| formula | space group | system | functional | remark | effective mass of electrons [m₀] | lab value |
|---|---|---|---|---|---|---|
| Mg2STe | P3m1 | - | PBEsol | - | 0.22 | - |
| Sr2HfPbO6 | Fm-3m | - | LDA | - | 0.33 | - |
| monoclinic Ce3ZrO8 | No. 15 | (010) biaxial strain, ε_∥ = +3.6%, ε_⊥ = 0 | PBEsol | doubtful | 6.51 | - |
| orthorhombic ScPb2SbO6 | No. 44 | - | GLLB-SC | - | 0.43 | - |
| trigonal GaAl2P3 | No. 156 | under biaxial strain of -2.4% in the (0001) plane | LDA | - | 0.32 | - |
| rhombohedral RbLiTa2O6 | No. 160 | - | PBE | - | 0.70 | - |
| Pb4ZnSe5 | I4/mmm | on the lattice of Pb4SnSe5 | PBEsol | - | 0.27 | - |
| trigonal CdPbTe2 | No. 156 | - | PBEsol | - | 0.30 | - |
| Y2InGaS6 | P-6m2 | - | r2SCAN | - | 0.21 | - |
| MgSc2HfO6 | P-3m1 | on the lattice of MgAl2HfO6 | mBJ | - | 0.98 | - |
| monoclinic CsRbBr8 | No. 7 | - | PBE | doubtful | 4.58 | - |
| orthorhombic ZrTiO4 | No. 65 | under biaxial strain of -0.5% in the (001) plane | vdW-DF-C09 | doubtful | 0.90 | - |
| cubic perovskite SrTiO3 | - | under biaxial strain of -1.5% in the (111) plane | r2SCAN | - | 0.59 | SrTiO3 (Pm-3m): electron mass 1.3 m_e (density-of-states, degenerate n-type, Schottky barrier tunnelling) |
| anti-CdCl2-type Cs2O | R-3m | -1.2% biaxial strain in the (0001) plane | PBEsol | - | 0.36 | - |
| tetragonal BaSrZr2O6 | No. 123 | uniaxially strained by +2.4% along [001], zero transverse strain | PBEsol | - | 0.49 | - |
| monoclinic Se3Cl2 | No. 14 | uniaxially strained by +2.4% along [100] | r2SCAN+D3(BJ) | - | 0.99 | - |